- Ca₅Ge₂As₆ (space group Pbam): r²SCAN bandgap pressure coefficient αP 23.5 meV/GPa, calculated band-gap deformation potential dE_g/d ln V -1.17 eV, calculated aV (lowest direct gap) -1.15 eV, bulk modulus −V(∂P/∂V) 49.8 GPa
- NH₄VBP₂O₈(OH) (space group P2₁/c): r²SCAN+U bandgap pressure coefficient αP 5.6 meV/GPa, calculated band-gap deformation potential dE_g/d ln V -0.21 eV, calculated aV (lowest direct gap) -0.22 eV, relative change in magnetic moment per unit volumetric strain, (dM/M)/(dV/V) -0.02, bulk modulus −V(∂P/∂V) 37.0 GPa
- LaInWO₆ (space group P3̄1c): r²SCAN bandgap pressure coefficient αP 6.4 meV/GPa, calculated band-gap deformation potential dE_g/d ln V -0.79 eV, calculated aV (lowest direct gap) -1.11 eV, bulk modulus −V(∂P/∂V) 125 GPa
- Rb₃NaPbO₄ (space group P2₁/c): r²SCAN bandgap pressure coefficient αP 50.4 meV/GPa, calculated band-gap deformation potential dE_g/d ln V -1.69 eV, calculated aV (lowest direct gap) -1.65 eV, bulk modulus −V(∂P/∂V) 33.6 GPa